{"compound": "amorphous Al2O3 with a surface OH density of 7.2 nm⁻²", "system": "surface O atom (bonded to H and 2 Al, and to Zr of the adsorbate; donating an H bond to O; 1.3 Å below the adsorbate-free surface's top heavy atom) beside intact adsorbed ZrCl4, coverage 0.90 per nm²", "method": "PBEsol ΔSCF on r2SCAN+rVV10 geometries", "remark": "its lab check passed, but had no case like this; one small patch, and a learned potential made the glass; the surface is metastable, as it has a lower form; a bond of the surface opens", "O 1s core-electron binding energy (CEBE) from the adsorbate-free substrate's vacuum level on a scale anchored to one measured line [eV]": 537.27, "binding energy offset of the oxygen 1s photoemission peak from the substrate's own peak [eV]": 1.22}
{"compound": "α-quartz SiO2(0001) with 9.7 F per nm²", "system": "surface O atom (bonded to 2 Si; 2.4 Å below the surface's top heavy atom; one of 7 alike)", "method": "PBEsol ΔSCF on r2SCAN+rVV10 geometries", "remark": "its lab check passed, but had no case like this", "O 1s BE (vs. E_vac, one-point calibration to experiment) [eV]": 539.25, "binding energy offset of the oxygen 1s photoemission peak from the substrate's own peak [eV]": 0.32}